First-principles data

Crystal  System  Theory  Remark  Result
Mo self-diffusion along the Σ3 (110) twist grain boundary in bcc Mo  -  RPBE  the same calculation in r2SCAN missed its lab check  vacancy formation energy of Mo 2.46 eV; formation energy E_f of the Mo self-interstitial defect 6.23 eV
Mo self-diffusion along the coincidence interface of Mo(110) with Si-terminated 3C-SiC(111)  matched at 6:5 surface cells, rotated by 19.5°, SiC strained by 2.3% and 0.2%  RPBE  the same calculation in r2SCAN missed its lab check; an idealized interface  vacancy formation energy of Mo 1.03 eV; formation energy E_f of the Mo self-interstitial defect 1.86 eV
Mo self-diffusion along the coincidence interface of Mo(110) with Ru(0001)  matched at 15:16 surface cells, rotated by 24.7°, Ru strained by 3% and 0.9%  DFT-r2SCAN  this method missed its lab check; an idealized interface  vacancy formation energy of Mo 1.98 eV